{"compound": "(100) SrNbNO2 surface", "space_group": "I4cm, tetragonal", "system": "slab thickness = 5.5 Å", "method": "DFT-HSE06", "average nearest-neighbor distance [angstrom]": 1.990, "slab thickness between the outermost nuclei [angstrom]": 4.648, "smallest interatomic separation [angstrom]": 1.821}